Task: estimate the LAK on r2SCAN geometries result for an O atom (bonded to 3 In and 1 Zn at 1.96 to 2.37 Å) in amorphous InGaZnO4 quenched at 270 K/ps (defect-free, quenched sample 6) (remark: such values missed their lab check; a learned potential made the glass).
Answer: NQCC C_Q for ¹⁷O 3.82 MHz

Q: What does r2SCAN give for an O atom (bonded to 2 In and 2 Zn at 1.92 to 2.14 Å) in amorphous indium gallium zinc oxide with an atomic ratio of In:Ga:Zn = 1:3:2 (defect-free, quenched sample 7) (remark: such values missed their lab check; a learned potential made the glass)?
A: The NQCC C_Q for ¹⁷O is 2.84 MHz and the electric-field-gradient (EFG) asymmetry η is 0.68.

Task: estimate the r2SCAN result for an O atom (bonded to 1 In and 3 Zn; 2.81 Å from the defect) at interstitial H (charge -1; as H on metal; nearest metals Zn at 1.7 Å, Zn at 1.8 Å, In at 2.7 Å, Zn at 2.7 Å and Zn at 2.9 Å) in amorphous ternary oxide containing indium and zinc in a mole ratio of 1 to 3 (remark: such values missed their lab check; a learned potential made the glass; usually not the lowest form at this charge).
Answer: NQCC C_Q for ¹⁷O 1.63 MHz and electric-field-gradient (EFG) asymmetry η 0.13